Calculated properties

At the r²SCAN+rVV10 level, amorphous 25Ta2O5–39.5SiO2–28.9ZrO2–6.6Y2O3 (mol%) (remark: a learned potential made the glass) shows a harmonic heat capacity (500 K) of 0.477 J/(g K) and a harmonic heat capacity (600 K) of 0.497 J/(g K).
At the DFT-r2SCAN level, amorphous Cu68N32 (remark: a learned potential made the glass) shows a harmonic heat capacity (500 K) of 0.483 J/(g K) and a harmonic heat capacity (600 K) of 0.494 J/(g K).
According to r²SCAN+rVV10, amorphous Si35Sr24Ti22Al19 oxide (remark: a learned potential made the glass) has a harmonic heat capacity (100 K) of 0.250 J/(g K), a harmonic heat capacity (150 K) of 0.373 J/(g K), a harmonic heat capacity (200 K) of 0.472 J/(g K), a harmonic heat capacity (250 K) of 0.551 J/(g K), a harmonic heat capacity (300 K) of 0.614 J/(g K) and a harmonic heat capacity (400 K) of 0.704 J/(g K).
At the r²SCAN+rVV10 level, amorphous 25.9Nb2O5–50.3WO3–14La2O3–9.8SiO2 (mol%) (remark: a learned potential made the glass) shows a harmonic heat capacity (500 K) of 0.440 J/(g K) and a harmonic heat capacity (600 K) of 0.457 J/(g K).
At the r²SCAN+rVV10 level, amorphous Hf0.82Al0.18O1.535N0.25 (remark: a learned potential made the glass) shows a harmonic heat capacity (100 K) of 0.117 J/(g K), a harmonic heat capacity (150 K) of 0.176 J/(g K), a harmonic heat capacity (200 K) of 0.223 J/(g K), a harmonic heat capacity (250 K) of 0.260 J/(g K), a harmonic heat capacity (300 K) of 0.287 J/(g K) and a harmonic heat capacity (400 K) of 0.323 J/(g K).
At the DFT-r2SCAN level, Ni51Ta24Zr14P11 glass (remark: a learned potential made the glass) shows a harmonic heat capacity (500 K) of 0.271 J/(g K) and a harmonic heat capacity (600 K) of 0.273 J/(g K).
At the r²SCAN+rVV10 level, amorphous Ge28Sb27Te39Se6 (remark: a learned potential made the glass) shows a harmonic heat capacity (500 K) of 0.229 J/(g K) and a harmonic heat capacity (600 K) of 0.230 J/(g K).
At the r²SCAN+rVV10 level, amorphous C89Si11 (density 3.115 g/cm³) (remark: a learned potential made the glass) shows a harmonic heat capacity (100 K) of 0.0857 J/(g K), a harmonic heat capacity (150 K) of 0.213 J/(g K), a harmonic heat capacity (200 K) of 0.366 J/(g K), a harmonic heat capacity (250 K) of 0.527 J/(g K), a harmonic heat capacity (300 K) of 0.682 J/(g K) and a harmonic heat capacity (400 K) of 0.950 J/(g K).
At the r²SCAN+rVV10 level, amorphous 41.6Nb2O5–54TiO2–4.4Ta2O5 (mol%) (remark: a learned potential made the glass) shows a harmonic heat capacity (100 K) of 0.201 J/(g K), a harmonic heat capacity (150 K) of 0.312 J/(g K), a harmonic heat capacity (200 K) of 0.398 J/(g K), a harmonic heat capacity (250 K) of 0.464 J/(g K), a harmonic heat capacity (300 K) of 0.512 J/(g K) and a harmonic heat capacity (400 K) of 0.576 J/(g K).
According to r²SCAN+rVV10, amorphous As30Ge24Te26S20 (remark: a learned potential made the glass) has a harmonic heat capacity (100 K) of 0.210 J/(g K), a harmonic heat capacity (150 K) of 0.253 J/(g K), a harmonic heat capacity (200 K) of 0.275 J/(g K), a harmonic heat capacity (250 K) of 0.287 J/(g K), a harmonic heat capacity (300 K) of 0.295 J/(g K) and a harmonic heat capacity (400 K) of 0.303 J/(g K).
According to r²SCAN+rVV10, amorphous Sb35As29S36 (remark: a learned potential made the glass) has a harmonic heat capacity (100 K) of 0.217 J/(g K), a harmonic heat capacity (150 K) of 0.264 J/(g K), a harmonic heat capacity (200 K) of 0.288 J/(g K), a harmonic heat capacity (250 K) of 0.301 J/(g K), a harmonic heat capacity (300 K) of 0.309 J/(g K) and a harmonic heat capacity (400 K) of 0.317 J/(g K).
At the r²SCAN+rVV10 level, amorphous Ge13Te55Se32 (remark: a learned potential made the glass) shows a harmonic heat capacity (500 K) of 0.235 J/(g K) and a harmonic heat capacity (600 K) of 0.236 J/(g K).
At the r²SCAN+rVV10 level, amorphous Sb36Te39Se25 (remark: a learned potential made the glass) shows a harmonic heat capacity (100 K) of 0.181 J/(g K), a harmonic heat capacity (150 K) of 0.200 J/(g K), a harmonic heat capacity (200 K) of 0.208 J/(g K), a harmonic heat capacity (250 K) of 0.212 J/(g K), a harmonic heat capacity (300 K) of 0.215 J/(g K) and a harmonic heat capacity (400 K) of 0.217 J/(g K).
At the r²SCAN+rVV10 level, amorphous 93.6TiO2–6.4Sc2O3 (mol%) (remark: a learned potential made the glass) shows a harmonic heat capacity (500 K) of 0.820 J/(g K) and a harmonic heat capacity (600 K) of 0.851 J/(g K).
At the r²SCAN+rVV10 level, amorphous 42.6Ta2O5–52.9PbO–4.4Nb2O5 (mol%) (remark: a learned potential made the glass) shows a harmonic heat capacity (100 K) of 0.133 J/(g K), a harmonic heat capacity (150 K) of 0.181 J/(g K), a harmonic heat capacity (200 K) of 0.217 J/(g K), a harmonic heat capacity (250 K) of 0.244 J/(g K), a harmonic heat capacity (300 K) of 0.264 J/(g K) and a harmonic heat capacity (400 K) of 0.291 J/(g K).
According to r²SCAN+rVV10, amorphous 61Ta2O5–29.5Y2O3–9.5TiO2 (mol%) (remark: a learned potential made the glass) has a harmonic heat capacity (100 K) of 0.143 J/(g K), a harmonic heat capacity (150 K) of 0.210 J/(g K), a harmonic heat capacity (200 K) of 0.261 J/(g K), a harmonic heat capacity (250 K) of 0.300 J/(g K), a harmonic heat capacity (300 K) of 0.329 J/(g K) and a harmonic heat capacity (400 K) of 0.366 J/(g K).